{"compound": "Sc3RuSi3", "space_group": "Pnma", "method": "r²SCAN", "magnetic moment [μB per atom]": 0.00}